Simulation summary

Crystal & Space group & Case & Theory & Remark & Defect formation energy [eV] \\
\hline
TlHgInCl6 & P312 & neutral In interstitial, 27-atom cell, from the pure elements & AM05 & doubtful: it includes the strain energy of another functional's geometry & 0.8 \\
CaMgAl$_{4}$ & F$\bar{4}$3m & neutral Mg on the Al site (MgAl), 48 atoms per supercell, pure elements as reference & r2SCAN+D3(BJ) & doubtful: it includes the strain energy of another functional's geometry & 0.2 \\
Pt$_{7}$Ni$_{5}$ & P2/m & neutral missing Ni atom (VNi) (next to 5 Ni and 7 Pt), supercell size: 24 atoms, chemical potential limit: Pt-rich & r2SCAN+rVV10 & doubtful: it includes the strain energy of another functional's geometry & 1.3 \\
Ti$_{3}$Mo$_{2}$Al$_{2}$C$_{3}$ & R3m & neutral O interstitial (O$_\text{i}$), 40 atoms per supercell, pure elements as reference & r2SCAN meta-GGA & - & -3.8 \\
CdZn$_{3}$S$_{4}$ & Cm & neutral missing S atom (VS) (site 3 of 4), 32 atoms per supercell, pure elements as reference & MACE-MPA-0+D3(BJ) (machine-learned potential) & - & 4.2 \\
SrScCuTe3 & Cmcm & neutral Cu vacancy, 36-atom cell, from the pure elements & DFT (PBEsol) & - & 0.3 \\
Ca$_{4}$PdAg & P4/mmm & neutral Ag on the Pd site (AgPd), 24 atoms per supercell, pure elements as reference & revTPSS & doubtful: it includes the strain energy of another functional's geometry & 1.0 \\
PdNi$_{3}$Au$_{3}$In$_{3}$ & P3m1 & neutral missing Au atom (VAu) (next to 3 Au, 3 In and 5 Ni), 30 atoms per supercell, pure elements as reference & DFT (PBEsol) & - & 1.8 \\
TaNb$_{6}$C$_{3}$N$_{4}$ & Cm & neutral B interstitial (B$_\text{i}$), 42 atoms per supercell, pure elements as reference & BEEF-vdW & doubtful: it includes the strain energy of another functional's geometry & -1.7 \\
Mg$_{2}$Pb$_{4}$S$_{5}$Se & Pmm2 & neutral Pb on the Mg site (PbMg) (next to 4 S and 2 Se), 24 atoms per supercell, pure elements as reference & DFT (PBEsol) & - & 1.7 \\
Sn3Ge4Si5 & Cm & neutral Sn vacancy (next to 2 Ge and 2 Si), 24-atom cell, from the pure elements & HSE06 hybrid DFT & doubtful: it includes the strain energy of another functional's geometry & 2.0 \\
Y$_{4}$AuAsSe$_{2}$ & P2/m & neutral As on the Se site (AsSe) (site 1 of 2), 32 atoms per supercell, pure elements as reference & HSE06 hybrid DFT & doubtful: it includes the strain energy of another functional's geometry & 0.6 \\
BeO & Pm$\bar{3}$n & neutral missing Be atom (VBe), supercell size: 48 atoms, chemical potential limit: O-rich & DFT (PBEsol) & - & 2.7 \\
B3P2As & P3m1 & neutral B vacancy (next to 1 As and 3 P), 24-atom cell, from the pure elements & vdW-DF-cx & doubtful: it includes the strain energy of another functional's geometry & 3.2 \\
WPt$_{12}$ & Im$\bar{3}$ & neutral H interstitial (H$_\text{i}$), supercell size: 26 atoms, chemical potential limit: W-rich & SevenNet-l3i5 (machine-learned potential) & - & 0.7 \\
GaAl$_{5}$As$_{5}$Sb & P3m1 & neutral As on the Al site (AsAl) (site 1 of 5), 48 atoms per supercell, pure elements as reference & r2SCAN+D3(BJ) & - & 2.5 \\
La$_{5}$Ga$_{2}$Sn & I4/mcm & neutral La on the Ga site (LaGa), 32 atoms per supercell, pure elements as reference & SevenNet-0 (machine-learned potential) & - & 1.7 \\
demicheleite-(Cl) (BiSCl) & Pnma & neutral Bi interstitial, 24-atom cell, from the pure elements & rev-vdW-DF2 & - & 2.2 \\
ScPtZn & P31m & neutral missing Zn atom (VZn), 27 atoms per supercell, pure elements as reference & HSE06 hybrid DFT & doubtful: it includes the strain energy of another functional's geometry & 1.4 \\
Pt$_{4}$S$_{3}$Se$_{4}$Te & Cm & neutral missing Se atom (VSe) (site 1 of 4), 24 atoms per supercell, pure elements as reference & optB86b-vdW & doubtful: it includes the strain energy of another functional's geometry & 1.4 \\
BaMg$_{6}$Zn$_{4}$ & P$\bar{6}$m2 & neutral missing Mg atom (VMg) (11-fold site), 33 atoms per supercell, pure elements as reference & OFR2 & doubtful: it includes the strain energy of another functional's geometry & 1.4 \\
Ba$_{8}$Sr$_{6}$Ir & R$\bar{3}$ & neutral C interstitial (C$_\text{i}$), 30 atoms per supercell, pure elements as reference & HSE06 hybrid DFT & doubtful: it includes the strain energy of another functional's geometry & 1.4 \\
NbRuCoNi & Pmmm & neutral Nb on the Co site (NbCo), 32 atoms per supercell, pure elements as reference & DFT (PBEsol) & - & 0.8 \\
TiMo$_{5}$Al$_{2}$ & P$\bar{4}$m2 & neutral missing Ti atom (VTi), 32 atoms per supercell, pure elements as reference & HSE06 hybrid DFT & doubtful: it includes the strain energy of another functional's geometry & 4.4 \\